Within r2SCAN on HSE06 geometries, Hf_i in baddeleyite-type HfO2 (charge +3, spin 1/2, about C1 symmetry, nucleus: O with 4 Hf at 2.04 to 2.22 Å, 2.04 Å from the atom with the most spin) is found to have a Voronoi spin population of the atom of 0.032 electrons. Within r2SCAN+rVV10, the reaction Zr-O + NH3 → Zr-NH2 + H-O of one molecule with one Zr-O bond in amorphous ZrO2 (lowest found in a search over such bonds) (remark: this method missed its lab check on reaction energies; a learned potential made the glass; the search is unsure in glasses with a metal; the attacked bond doesn't fully break) is found to have a reaction energy ΔE referenced to the isolated molecule and the bare glass, negative if favorable of -0.21 eV. Within PBEsol on HSE06 geometries, Ga_i in monoclinic GaInO4Zn in P2/m, monoclinic (Ga and Zn ordered in rows, charge +2, spin 1/2, about Cs symmetry, nucleus: O with 1 Zn at 2.04 Å and 3 In at 2.10 to 2.16 Å, 2.1 Å from the atom with the most spin, mean of 2 alike) (remark: this charge is never the stable one) is found to have an isotropic ¹⁷O hyperfine constant A_iso of -61.3 MHz, an axial component of the ¹⁷O hyperfine tensor, (A∥ − A_iso)/2 of -9.63 MHz and a Voronoi spin population of the atom of 0.069 electrons. Within ωB97M-V without VV10//ωB97X-D3(BJ), gaseous Te(SiMe3)Cl (name: chloro(trimethylsilyl)tellurium) (remark: not checked against measurements) is found to have an average static electronic dipole polarizability of 17.8 Å^3. H2 adsorbed on a full inhibitor layer of bis(dimethylamino)dimethylsilane (bound by SiMe2(NMe2)2 → SiC4H12N* + C2H6N*; 1.1 per nm²) on clean TiN(100) (1.78 nm² surface unit cell) was studied in rev-vdW-DF2//r2SCAN+rVV10 (remark: r2SCAN+rVV10 missed its lab check on layers' densities and losses), where its molecular adsorption energy (negative if bound) equals -0.02 eV. Within LAK + Landauer transport, interstitial C at the (112)[1-10] symmetric tilt grain boundary in θ-CuAl2 (1.21 solute atoms per nm²) (remark: the same calculation in r2SCAN missed its lab check on pure metals' clean boundaries; may include another fault beside the boundary; a lower structure may exist; may not be converged) is found to have an additional specific resistance due to the solute of 0.212 fΩ m², a RA of 0.825 fΩ m², a mean electron reflectivity of 44.6 % and a Landauer–Büttiker conductance per unit area of 0.5402 ×10¹⁵ S/m². Bis(ethylbenzene)molybdenum adsorbed on a full inhibitor layer of aniline (bound by aniline → C6H6N* + ½ H2; 2.0 per nm²), less one molecule per cell, on bare tungsten(110) (1.48 nm² surface unit cell) was studied in transition-state theory on rev-vdW-DF2//r2SCAN+rVV10 (remark: not checked against measurements; a structure isn't fully relaxed; with estimated vibrations), where its Arrhenius desorption activation energy of the intact molecule at 250 °C equals 3.24 eV, its log10(k_des/s⁻¹) for molecular desorption at 150 °C equals -18.7, its log10(k_des/s⁻¹) for molecular desorption at 250 °C equals -11.3 and its log10(k_des/s⁻¹) for molecular desorption at 350 °C equals -6.3. The reaction H2O(g) → OH* + H* (dissociative adsorption; OH goes to the Si atom and H to the C atom) at two bonded surface atoms (bare Si and bare C) on otherwise H-covered (11-20) surface of 4H-SiC (surface cell area 1.07 nm²) was studied in r2SCAN+rVV10, where its d(O–Si) at the TS (bond formed) equals 1.87 angstrom, its d(H–C) at the TS (bond formed) equals 1.76 angstrom, its d(O–H) at the TS (bond cleaved) equals 1.09 angstrom and its νi(TS), lower bound equals 624 cm^-1. Within r2SCAN+rVV10//rev-vdW-DF2, adsorbed SiCl2CH2CHCH2 on Si-terminated CoSi2(111) (remark: the same calculation in rev-vdW-DF2 missed its lab check) is found to have an E_f (vs. CH4(g), SiH4(g), HCl(g), H2(g)) of -0.34 eV. Ge (Fd-3m) doped with 0.463 at.% substitutional N (2.0×10²⁰ cm⁻³) (neutral dopants in a periodic supercell, undoped r2SCAN lattice parameters, without SOC, CBM taken at L) was studied in LAK on r2SCAN geometries (remark: not checked against measurements), where its calculated minority-spin in-gap impurity band centroid above the valence band edge equals 0.51 eV, its calculated lower edge of the spin-down (minority) in-gap impurity band relative to EV equals 0.18 eV, its calculated minority-spin in-gap impurity band maximum above the valence band edge equals 0.59 eV, its occupied fraction of the minority-spin impurity band in the gap equals 10 %, its dopant (N) contribution to the spin-minority defect band in the gap equals 9 % and its contribution from the neighbours of N to the impurity band in the band gap (minority spin) equals 27 %. [Hf(HO2)(O2)(OH)3(H2O)]²⁻ in aqueous solution (distorted pentagonal bipyramidal, singlet, ligand bound by 3 O, protonated at O; ligand, in any protonation state: peroxide) was studied in ωB97M-V/SMD//B3LYP-D4 with no outer waters, where its intrinsic atomic orbital (IAO) charge of the Hf atom equals 1.60 e, its partial charge of the coordinated HO2 group in the intrinsic atomic orbital basis equals -0.73 e, its partial charge of the coordinated O2 group in the intrinsic atomic orbital basis equals -1.23 e, its mean IAO fragment charge per hydroxido ligand equals -0.58 e, its IAO fragment charge of coordinated H2O equals 0.10 e and its IAO charge on the most positive H equals 0.421 e. the gas-phase ion-pair formation e⁻ + RuCpEt → RuCp⁺ + C2H5⁻ + e⁻ was studied in B2GP-PLYP-D3(BJ)//ωB97X-D3(BJ) (remark: not checked against measurements), where its 0 K thermochemical threshold energy equals 9.14 eV. Be-substituted wurtzite ZnO (41.7% cation-site substitution) (zero stress, one Zn28Be20O48 SQS supercell, best unconstrained minimum-energy path found for switching 48 f.u.) was studied in HSE06 on r2SCAN+rVV10 geometries (remark: not checked against measurements), where its polarization switching barrier equals 33.2 meV per formula unit. t-phase HfO2 (space group P42/nmc) with 6.25 cation% In and 6.25 cation% Nb (fully relaxed, single Hf28In2Nb2O64 SQS) was studied in r2SCAN+rVV10 (remark: the tetragonal cell is distorted, and is tetragonal only on average), where its O effective coordination number equals 3.2 and its mean bond length at O sites equals 2.121 angstrom. An In atom (with a share of the trapped electrons; neighbours O at 2.09, 2.11 and 2.19 Å; nearest metal In at 2.81 Å; 3.85 Å from the defect) at interstitial H (charge -1; as a hydroxyl; nearest metals Zn at 2.4 Å, Ga at 2.5 Å, In at 2.6 Å, In at 2.7 Å and In at 2.8 Å) in a-InGaZnO (In:Ga:Zn = 5:1:3) was studied in r2SCAN ΔSCF (remark: not checked against measurements; a learned potential made the glass; metals trap two of the electrons, and in HSE06 such forms are almost never as stable as charge +1; without the cell's charged background, about 0.2 eV higher per unit of positive charge), where its XPS chemical shift ΔEb of the In 3d level relative to its mean in the defect-free film equals -0.37 eV. An ordered substitutional alloy with Mg occupying 1/16 of the Ge sites in Ge in Fd-3m, cubic (charge-neutral Ge15Mg cell with F-43m symmetry) was studied in DFT (r2SCAN), where its average lattice parameter a referred to the host unit cell equals 5.734 angstrom and its volume change per Mg atom relative to the pure host equals 9.9 Å^3. Within a collision-limit estimate on PBE0-D3(BJ) with Lindemann falloff, the gas-phase reaction AlH(CH3)Cl → Al(CH3)Cl + H (remark: not checked against measurements) is found to have a log10 of the upper limit to the rate constant in s⁻¹ at 300 °C in 100 Pa of N2 of -13.9. Rh_i in β-N4Si3 in P6_3/m, hexagonal (total spin moment of 2 μB in the +1 charge state and 1 μB in the 0 charge state) was studied in DFT (r2SCAN) (remark: such values missed their lab check), where its photoluminescence linewidth at 0 K for recombination of a conduction-band electron with the defect in charge state +1 equals 0.43 eV and its emission bandwidth at 0 K for hole capture by a center of charge 0 equals 0.51 eV. a peroxide O-O bond arising from self-trapping of holes (net charge +2) in amorphous In-Ga-Zn-O with [In]:[Ga]:[Zn] = 1:3:6 (average for sites at the top of the valence band, Fermi energy at the bottom of the conduction band, relative to the film without the defect) was studied in hybrid DFT (HSE06) (remark: a learned potential made the glass; not checked against measurements, and a related check on crystals missed), where its E_f (q = +2) equals 3.97 eV. Within rev-vdW-DF2, CH adsorbed on I-precovered Ir(111) with 5.8 I atoms per nm² (1.03 nm² surface supercell) (remark: this method missed its lab check on clean surfaces) is found to have a formation energy w.r.t. CH4(g) + H2(g) of 0.92 eV and an adsorption energy penalty vs. the clean surface (positive = weaker binding) of 0.51 eV. Cl trapped at a vacancy of Al in Mo3Al in Pm-3n (Cl next to 11 Mo) was studied in r2SCAN+rVV10 on rescaled r2SCAN geometries (remark: not checked against measurements), where its vacancy trapping energy of interstitial chlorine neglecting zero-point energy (positive when trapping is favorable) equals 5.78 eV and its Cl–vacancy binding energy (relative to interstitial Cl, positive for attraction, with r2SCAN ZPE correction) equals 5.82 eV. Al(CH3)Br on Al/Sc-terminated Al3Sc(111) was studied in RPBE//rev-vdW-DF2 (remark: the same calculation in rev-vdW-DF2 missed its lab check), where its energy of formation from Al(s), HBr(g), CH4(g) and H2(g) equals -1.15 eV. the abstraction SiF4(g) + CH3(g) → SiF3(g) + CH3F(g) was studied in transition-state theory with Eckart tunneling on PW6B95-D3(BJ)//ωB97X-D3(BJ), where its base-10 logarithm of the limiting high-pressure rate constant k∞ in cm³ molecule⁻¹ s⁻¹ at 100 °C equals -47.6, its base-10 logarithm of the limiting high-pressure rate constant k∞ in cm³ molecule⁻¹ s⁻¹ at 200 °C equals -40.1, its base-10 logarithm of the limiting high-pressure rate constant k∞ in cm³ molecule⁻¹ s⁻¹ at 300 °C equals -35.2 and its base-10 logarithm of the limiting high-pressure rate constant k∞ in cm³ molecule⁻¹ s⁻¹ at 400 °C equals -31.7. Within ωB97M-V/SMD//B3LYP-D4, the aqueous oxidation of the Si-H bond of Si(OSiH3)3-H (a cluster model of silicon's native oxide) by peracetic acid (stepwise oxidation mechanism, 3 additional explicit waters, etchant concentration 1 mol/L) (remark: this method missed its lab check) is found to have a Gibbs free energy of association of the separated reactants into the reactant complex at 25 °C of 26.9 kJ/mol, a free energy of the adduct intermediate relative to the isolated reactants at 25 °C of 73.1 kJ/mol, a second transition-state free energy at 25 °C for oxygen–hydrogen bond formation with hydrogen transfer and cleavage of the Si–H and O–O bonds, referenced to infinitely separated reactants of 111.4 kJ/mol and a Gibbs free energy of the product complex relative to the separated reactants at 25 °C of -431.6 kJ/mol.